First-principles data

Task: estimate the DFT (r2SCAN) result for YCoC (P4$_2$/mmc, #131).
Answer: rms atomic displacement of yttrium per Cartesian direction at 298 K 0.071 angstrom, rms atomic displacement of cobalt per Cartesian direction at 298 K 0.077 angstrom and rms atomic displacement of carbon per Cartesian direction at 298 K 0.073 angstrom

Q: What does DFT (r2SCAN) give for HfAu$_2$ (I4/mmm, #139)?
A: The rms atomic displacement of hafnium per Cartesian direction at 298 K is 0.085 angstrom and the rms atomic displacement of gold per Cartesian direction at 298 K is 0.093 angstrom.